## In2Co6CN [Fm-3m]
HSE12s results
calculated band gap Eg: 0.00 eV

## Al2Sc3N5 [R-3m], +3% biaxial strain in the (0001) plane, other dimensions held
evGW0@r2SCAN results
calculated band gap Eg: 1.82 eV

## GaZr3 [Pm-3n]
MS-B86bl results
calculated band gap Eg: 0.00 eV

## Ga5InAs6 [P31m], +3% uniaxial strain along [11-20]
DD-RSH-CAM results
calculated band gap Eg: 0.80 eV

## AgSrSCl [P4/nmm]
HSE06 results
calculated band gap Eg: 2.20 eV

## GaIn2P2As [Cm]
HSE12+SOC results
calculated band gap Eg: 1.40 eV

## InCa2KCl6 [R3]
DD-r2SCANH results
calculated band gap Eg: 6.13 eV

## Sn2PbZnTe4 [P2/m]
HSE06 results
calculated band gap Eg: 0.00 eV

## Pd3Zr [Pm-3m]
HSE06 results
calculated band gap Eg: 0.00 eV

## W2P3 [P63/mmc]
r2SCAN+D3(BJ) results
calculated band gap Eg: 0.00 eV

## wurtzite-derived MoZn3N4
r2SCAN0 results
calculated band gap Eg: 4.26 eV

## Hf2Ba3O7 [I4/mmm], +0.75% biaxial strain in the (100) plane
HSE06 results
calculated band gap Eg: 5.12 eV